Computed values

## V2AlC MAX phase in P63/mmc
anisotropic Eliashberg theory in r²SCAN results
Tc within anisotropic Migdal-Eliashberg theory at the r2SCAN level: 0.2 K